Simulation summary

[PBEsol] rhombohedral ZrVWC₂ (R3m, No. 160), (112̄0) face, t_film = 9.3 Å: density of states within about 0.2 eV of the Fermi energy = 0.671 states/eV per atom
[PBEsol] Ba2BiNbO6 (I4/m): electron effective mass m* = 0.56 m_e
[LDA] fluorite-type CoSi₂, (110) face, t_film = 5.6 Å: density of states within about 0.2 eV of the Fermi energy = 0.486 states/eV per atom
[PBEsol] delafossite CuInO₂, (112̄0) face, t_film = 9.9 Å: ionization potential (IP) = 4.61 eV
[PBEsol] L12 TaCo₃, (111) face, t_film = 6.2 Å: average nearest-neighbor distance = 2.488 angstrom, height difference between the highest and lowest nuclei in the film = 4.054 angstrom, shortest nearest-neighbor distance = 2.484 angstrom
[WC] cubic Ta₃Nb (Fm3̄m, No. 225): density of states within about 0.4 eV of the Fermi energy = 1.340 states/eV per atom
[LDA] TiO₂(B), (100) face, t_film = 5.8 Å: ionization potential (IP) = 8.28 eV [lab value: TiO2 (anatase, I41/amd): ionisation energy = 7.3 eV (valence band maximum relative to vacuum)]
[PET-OMat-S (machine-learned potential)] Ge₂SSe, neutral vacant sulfur site in a sheet, 36 atoms per supercell, pure elements as reference (remark: doubtful: it relaxed to a cell whose proportions differ from the given one's by over 8%): E_form = 2.10 eV